Calculated properties

## Ir(111) (clean), band of the up-and-down vibration of H bonded to three Ir (mixed with the in-plane vibration of H bonded to three Ir; one mode per cell) at the reacting site before the step SiH3* → SiH2* + H* (earlier: SiH4 dissociates at its bond to H), 1.0 nm² surface cell
r2SCAN+rVV10 results
remark: not checked against measurements; one H had left the Si atom beforehand, which the equation doesn't show
infrared intensity (per cell, field normal to the surface): 0.4 km/mol

## hydroxylated (-111) face of monoclinic-phase ZrO2 bearing 4.5 bridging OH groups per square nanometer, N atom (bonded to 2 C and Si, and to Zr of the surface; one of 2 alike) of intact adsorbed SiH(NMe2)3, coverage = 0.75/nm2
PBEsol ΔSCF on r2SCAN+rVV10 geometries results
remark: its lab check passed, but had no case like this; a bond of the surface opens
core-level N 1s binding energy (from the vacuum level of the adsorbate-free surface, calibrated to one measured line): 404.01 eV

## the gas-phase ligand exchange RhH2F4 + SiH4 → RhH3F3 + SiH3F
r2SCAN-D4//ωB97X-D3(BJ) results
remark: not checked against measurements; a species has a lower, rearranged form; a species is a high-lying quartet, not what would really form
reaction enthalpy at 298 K: -238.5 kJ/mol

## Ge4Se3S (space group P-1), interstitial Cu, an ordered alloy, with the pure elements as reservoirs
HSE06 hybrid DFT results
remark: a lower state may be missing; not checked against measurements
formation energy with Fermi level at valence band top (charge +1): -0.14 eV

## H-terminated diamond(100)-(2×1), one H per dimer atom, etch step (*C)2(*CH)CH + NF2(g) → (*C)2(*CH)C• + NHF2(g) (NF2• taking H), cell area 1.01 nm²
r2SCAN+rVV10 results
change in the cell's outward dipole (at the transition state, from the surface before the step): -0.45 e Å
change in the cell's outward dipole (after the step, with any gaseous product gone, from the surface before the step): -0.08 e Å

## the gas-phase protolysis RuF5 + HI → RuF4I + HF
transition-state theory with Eckart tunneling on CCSD(T)//ωB97X-D3(BJ) results
remark: the same calculation in ωB97M-V missed its lab check on rates; in ωB97M-V at 300 °C it's limited by collisions, so only an upper bound; overstated, as the saddle lies below the reactants; its basis overbinds saddles with such heavy atoms, so the barrier is probably too low
log10 of the rate constant in cm³ molecule⁻¹ s⁻¹ (100 °C, high-pressure limit): -9.6
log10 of the rate constant in cm³ molecule⁻¹ s⁻¹ (200 °C, high-pressure limit): -9.6
log10 of the rate constant in cm³ molecule⁻¹ s⁻¹ (300 °C, high-pressure limit): -9.5
log10 of the rate constant in cm³ molecule⁻¹ s⁻¹ (400 °C, high-pressure limit): -9.6

## one Se atom on free-standing graphene with a six-atom hole (one ring) whose 6 rim atoms each carry one H
r2SCAN+rVV10 results
remark: not checked against measurements; roughly relaxed, and needn't be a minimum or a saddle
energy relative to the free atom (held at the neck of the widest channel): 2.30 eV

## gas-phase protolysis Ti(NH2)2CpCl + NH3 → Ti(NH2)3Cp + HCl
ωB97M-V//ωB97X-D3(BJ) results
remark: this method missed its lab check on activation energies; the saddle lies below the separated products; a lower saddle may exist
activation enthalpy at 298 K (from separated reactants, singlet path): 92.2 kJ/mol

## a (001) superlattice of anatase TiO2 and HfO2, 5 and 1 cation planes in turn, stress-free, space group C2, the ideal anatase cell's axes a ≤ b
DFT (PBEsol) results
remark: not checked against measurements; its symmetry isn't settled
lattice constant a: 3.810 Å
lattice constant b: 3.810 Å
lattice constant c: 9.714 Å
volume per formula unit: 35.26 Å³
largest deviation of a cell angle from 90°: 0.1 degrees

## aqueous cleavage of the Ge-Ge bond of Ge(GeH3)2(OH)-GeH3 (a cluster model of germanium) by HF with H3O⁺, associative mechanism, 3 additional explicit waters, preformed etchant complex at 1 mol/L
ωB97M-V/SMD//B3LYP-D4 results
remark: this method missed its lab check; ωB97M-V's barriers for Ge and SiGe are far above those from measured etch rates
Gibbs energy barrier at 25 °C (largest rise from the reactants or any minimum reached first): 147.0 kJ/mol
log10 of the Eyring rate per bond in s⁻¹ (25 °C, 1 mol/L of preassociated etchant): -13.0

## SiO2 on fully relaxed (001) Si0.75Ge0.25, Ge atom (bonded to 3 Si at 2.38 to 2.48 Å; 0.0 Å from the defect's centre; 0.4 Å into the Si0.75Ge0.25 from the interface) at a Ge dangling bond (backed by three Si) (charge -1; 0.4 Å into the Si0.75Ge0.25 from the interface) in a stack
r2SCAN ΔSCF on HSE06 geometries results
remark: atoms' shifts narrowly missed their lab check; one small model of the interface; the alloy is an ordered stand-in
core-level Ge 2p binding-energy shift (relative to the same atom without the defect): -1.57 eV

## bulk BP (F-43m) in which 1.56% of the phosphorus sites are occupied by oxygen (impurity density 6.7×10²⁰ cm⁻³), periodic doping, neutral charge state, lattice vectors held at pristine r2SCAN values, 3m symmetry at the dopant, SOC off
LAK on r2SCAN geometries results
remark: not checked against measurements
computed mean energy of the majority-spin impurity band in the gap (above the valence band edge): 0.70 eV
computed bottom of the majority-spin impurity band in the gap (above the valence band edge): 0.55 eV
computed top of the majority-spin impurity band in the gap (above the valence band edge): 0.75 eV
filling of the majority-spin impurity band in the gap: 100 %
share on O of the majority-spin impurity band in the gap: 6 %
share on O's neighbors of the majority-spin impurity band in the gap: 43 %

## pre-reaction complex of the gas-phase ligand exchange AlF3 + SiCl(CH3)3 → AlClF2 + SiF(CH3)3, multiplicity = 1
r2SCAN-D4//ωB97X-D3(BJ) results
remark: not checked against measurements
enthalpy at 298 K relative to the separated reactants: -87.6 kJ/mol

## Si (space group Fd-3m), Ti interstitial at the perfect screw dislocation, Burgers vector 1/2⟨110⟩, line along ⟨110⟩, core structure: glide set, reconstructed with a double period, one defect per 15.4 Å of line
r2SCAN meta-GGA results
remark: this method missed its lab check
binding energy to the dislocation (positive if they attract, charge +1): 0.49 eV
binding energy to the dislocation (positive if they attract, charge 0): 0.87 eV

## Si impurity at the Σ9 (221)[1-10] symmetric tilt grain boundary in body-centered cubic W, substitutional at the most compressed W site, one solute per 0.90 nm²
r2SCAN meta-GGA results
remark: this method missed its lab check
segregation energy from a substitutional site in bulk W (negative if bound): -0.71 eV

## amorphous In-Ga-Zn oxide (In:Ga:Zn = 2:1:3), O atom (bonded to 1 In, 1 Ga and 1 Zn; 3.02 Å from the defect) at an O vacancy (charge 0; the missing O was bonded to 2 In and 2 Zn; nearest metals In at 1.3 Å, Zn at 2.1 Å, In at 2.4 Å, Zn at 3.1 Å and Zn at 3.1 Å)
r2SCAN meta-GGA results
remark: such values missed their lab check; a learned potential made the glass
quadrupole coupling C_Q of ¹⁷O: 5.08 MHz
field-gradient asymmetry η: 0.40

## bulk CdTe (F-43m) in which 3.12% of the cadmium sites are occupied by copper (impurity density 4.5×10²⁰ cm⁻³), periodic doping, neutral charge state, lattice vectors held at pristine r2SCAN+rVV10 values, SOC off
LAK on r2SCAN geometries results
remark: not checked against measurements
shift on doping of the lowest level into which the valence band edge splits (minority spin): -0.382 eV
spectral weight of the lowest level into which the valence band edge splits (minority spin): 15 %
shift on doping of the second-lowest level into which the valence band edge splits (minority spin): 0.143 eV
spectral weight of the second-lowest level into which the valence band edge splits (minority spin): 83 %

## c-In2O3, defect pair of Ga substituting for In and Mo substituting for In, most stable geometry for each charge state
HSE06 hybrid DFT results
remark: not checked against measurements
lowest principal value of the elastic dipole (positive if it expands the crystal) (charge +3, Fermi level at the valence band top): -9.2 eV
middle principal value of the elastic dipole (positive if it expands the crystal) (charge +3, Fermi level at the valence band top): -6.0 eV
highest principal value of the elastic dipole (positive if it expands the crystal) (charge +3, Fermi level at the valence band top): -3.2 eV

## the reaction Ti(CH3)Cl2* → TiCl2* + CH3* on Si/Ti-terminated C54-TiSi2(131) (axes a < b < c)
optB88-vdW//rev-vdW-DF2 results
remark: this method puts whole depositions too far uphill
reaction energy (each species adsorbed separately): -0.13 eV

## orthorhombic Hf0.5Zr0.5O2(100) film on an amorphous SiO2 substrate, Zr atom (bonded to 6 O at 2.02 to 2.52 Å and 1 F at 2.12 Å; bonded to the added F; 1.4 Å into the orthorhombic Hf0.5Zr0.5O2 from the interface) at an O vacancy with added F (charge +1; 0.4 Å into the orthorhombic Hf0.5Zr0.5O2 from the interface) in a stack
PBEsol ΔSCF on HSE06 geometries results
remark: atoms' shifts narrowly missed their lab check; one small model of the interface; the alloy is an ordered stand-in
core-level Zr 3d binding-energy shift (relative to the same atom without the defect): 0.42 eV
initial-state part of the Zr 3d shift (relative to the same atom without the defect): 0.40 eV
final-state (screening) part of the Zr 3d shift (relative to the same atom without the defect): 0.02 eV

## gaseous Zr(NH2), name: amidozirconium
binary-encounter-Bethe (BEB) theory on G0W0 levels//ωB97X-D3(BJ) results
remark: not checked against measurements; a ground state's spin is unsure
total electron-impact ionization cross section at 50 eV: 10.4 Å²
total electron-impact ionization cross section at 70 eV: 10.1 Å²
total electron-impact ionization cross section at 100 eV: 9.33 Å²
total electron-impact ionization cross section at 200 eV: 6.95 Å²
total electron-impact ionization cross section at 500 eV: 3.93 Å²
total electron-impact ionization cross section at 1000 eV: 2.35 Å²

## interstitial O in amorphous In-Ga oxide (In:Ga = 3:1), at a site where it rests at charge 0 as a peroxide ion, with O bonded to Ga at 2.04 Å, In at 2.14 Å, and O bonded to In at 2.16 Å, In at 2.32 Å, In at 2.40 Å
r2SCAN meta-GGA results
remark: a learned potential made the glass; not checked against measurements, and a related check on crystals missed; a single hole may be bound too weakly; one site in one model; includes a lasting rearrangement of the glass
transition level below conduction band (0/-1): 0.17 eV
transition level above valence band (0/-1): 1.15 eV

## AlN(10-10) with coadsorbed NH2 (one on each surface Al) and H (one on each surface N), etch step *Al + *NH2 + HCl(g) + H2O(g) → *Al-Cl + H2O(g) + NH3(g) (HCl turning NH2 into NH3, with H2O as the proton's relay), cell area 0.93 nm²
r2SCAN+rVV10 results
change in the cell's outward dipole (after the step, with any gaseous product gone, from the surface before the step): -0.26 e Å

## Al (space group Fm-3m), randomly placed Ag atoms on Al sites, 5.8 per 100 lattice sites
DFT (PBEsol) results
root-mean-square displacement of the atoms from their lattice sites: 0.01 Å
largest principal strain against the perfect crystal at equal volume (in any cell, uncertain by up to 2 points): 0.8 %